Calculated properties

* t-HfO<sub>2</sub> (110) slab in vacuum (P42/nmc, 6 cation layers), indexed in a 3.6 × 3.6 × 5.2 Å basis, double-sided H<sub>2</sub>O adsorption, 2 per side per 26 Å² cell: HSE06 on r2SCAN+rVV10 geometries (remark: not checked against measurements; it may have no barrier to the lower form; sensitive to the arrangement of H; only metastable; the k-mesh can miss a band edge) ionisation energy (mean of both faces) 6.62 eV, electron affinity referenced to the mean vacuum level of the two surfaces 0.70 eV, calculated bandgap (counting any surface states) 5.92 eV
* t-Hf<sub>0.5</sub>Zr<sub>0.5</sub>O<sub>2</sub> (101) slab in vacuum (P42/nmc, 5 cation layers), orientation given in the axes of a 3.6 × 3.6 × 5.2 Å cell, Hf planes alternating with Zr planes, 5 H<sub>2</sub>O per surface, in-plane cell area 45 Å²: one-shot HSE06 on r2SCAN+rVV10 orbitals and geometries (remark: not checked against measurements; some molecules are loosely bound and turn easily; sensitive to the arrangement of H; the k-mesh can miss a band edge) depth of the valence band maximum below the higher of the two surface vacuum levels 7.02 eV, ionisation energy I measured to the lower of the slab's two vacuum levels 6.13 eV, E<sub>vac</sub> − E<sub>CBM</sub> at the surface with the higher vacuum level 1.53 eV, electron affinity χ at the face with the lower vacuum level 0.64 eV, calculated bandgap (counting any surface states) 5.49 eV
* a free-standing (001) film of 6 cation layers cut from antipolar orthorhombic (Pbca) ZrO2, indexed on a 10.1 × 5.3 × 5.1 Å cell, at +3% biaxial strain, bare: r2SCAN+rVV10 (remark: not checked against measurements; the k-mesh can miss a band edge) ionisation energy (mean of both faces) 7.96 eV, electron affinity referenced to the mean vacuum level of the two surfaces 3.94 eV, calculated bandgap (counting any surface states) 4.02 eV